Calculated properties

| Compound | Space group | Method | Result |
|---|---|---|---|
| NiCu2O2 | No. 15 | DFT-r2SCAN | shortest Cu–O bond length 1.84 Å; shortest Ni–O bond length 1.94 Å |
| Ti2RhAl3 | P63/mmc | DFT-r2SCAN | absorptive part of the interband relative permittivity at 3 eV 11; absorptive part of the interband relative permittivity at 5 eV 11 |
| Sn3Hf5O | No. 193 | DFT-r2SCAN | shortest Hf–O bond length 2.41 Å; NN Hf–Hf separation 2.84 Å; shortest Hf–Sn bond length 2.91 Å |
| InTi4Zr | No. 65 | DFT-r2SCAN | average Bader charge of Zr 0.46 e; average Bader charge of Ti 0.26 e; average Bader charge of In -1.51 e |
| Y5CaAs6 | No. 12 | r2SCAN+rVV10 | mean Ca Bader volume 13.6 Å^3; mean Y Bader volume 15.6 Å^3; mean As Bader volume 34.2 Å^3 |
| CrScNaCl6 | No. 15 | r2SCAN+U+rVV10 | VB1–VB2 splitting in the spin channel of the VBM 0.00 eV; energy distance to the opposite-spin VBM 2.29 eV |
| Sc2BaSe4 | No. 63 | r2SCAN+rVV10 | average volume per atom 25.6 Å³ per atom |
| AuAgMg2 | No. 123 | DFT-r2SCAN | ε_1 at 633 nm -23; Im(ε) at 633 nm 21 |
| AlGa3Zr3 | No. 12 | DFT-r2SCAN | absorptive part of the interband relative permittivity at 3 eV 15; absorptive part of the interband relative permittivity at 5 eV 11 |
| C4H5N9Zn | No. 14 | r2SCAN+rVV10 | CB effective mass m_n* within the layers 6.4 m_0; electron effective mass for density of states calculations 4.8 m_0; conduction band effective density of states N_c at room temperature 2.7e+20 per cm³; energy offset of the second conduction band from the first 0.00 eV; valence-band hole effective mass 12 m_0; effective hole mass in the layer plane 9.7 m_0 |
| Mn6Mo6C | No. 227 | DFT-r2SCAN | site-projected magnetic moment of Mo -0.12 μB; site-projected magnetic moment of C 0.06 μB |
| Y2Rh3Zn | R-3m | DFT-r2SCAN | K_0 139 GPa |